DFT results

a-In–Ga–Zn–O with cation ratio In:Ga:Zn = 1:2:1, In atom (with a share of the trapped electrons; neighbours O at 2.08, 2.19, 2.31 and 2.38 Å; nearest metal Ga at 2.71 Å; 3.11 Å from the defect) at an O vacancy holding one H (charge -1; as H on metal; the missing O was bonded to 1 In and 2 Ga; nearest metals Ga at 1.9 Å, In at 2.0 Å, Ga at 2.5 Å, Zn at 2.7 Å and In at 3.1 Å) by LAK on r2SCAN geometries (remark: such values missed their lab check, which had only other elements; a learned potential made the glass; metals trap two of the electrons, and in HSE06 such forms are almost never as stable as charge +1; includes a lasting rearrangement of the glass) -> ¹¹⁵In nuclear quadrupole coupling constant (C_Q) -328 MHz, η$_Q$ 0.47
amorphous In-Ga-Zn oxide (In:Ga:Zn = 1:1:2), In atom (bonded to 6 O; 2.65 Å from the defect) at interstitial H (charge +1; as a hydroxyl; nearest metals Zn at 2.4 Å, In at 2.6 Å, In at 2.7 Å, Zn at 2.9 Å and Zn at 3.0 Å) by LAK on r2SCAN geometries (remark: such values missed their lab check, which had only other elements; a learned potential made the glass) -> ¹¹⁵In nuclear quadrupole coupling constant (C_Q) 207 MHz